First-principles data

## amorphous In-Ga-O with In:Ga = 1:1, Ga atom (bonded to 6 O; 3.22 Å from the defect) at an O vacancy (charge +2; the missing O was bonded to 1 In and 2 Ga; nearest metals Ga at 1.8 Å, In at 2.3 Å, Ga at 2.7 Å, Ga at 2.8 Å and In at 3.2 Å)
r2SCAN meta-GGA results
remark: not checked against measurements; a learned potential made the glass; includes a lasting rearrangement of the glass; without the cell's charged background, about 0.2 eV higher per unit of positive charge; with the core hole its sign may differ
Ga 1s XPS binding energy shift (initial-state approximation) referenced to the mean of all Ga sites in the defect-free film: -0.04 eV
Ga 1s binding energy shift in the initial-state approximation, relative to the same atom without the defect: 0.05 eV

## InP (indium(III) phosphide) (#216), APB on (110), after lateral sliding from ideal registry, at −3% strain along the plane normal, accounting for work done against the constant load
PBEsol on r2SCAN geometries results
remark: not checked against measurements
fault energy per unit area: 386 mJ/m²